DFT results

[DFT (r2SCAN)] (31-1)-oriented Zn3Na2F8 surface in C2/m, no. 12: surface energy γ = 0.42 J m⁻²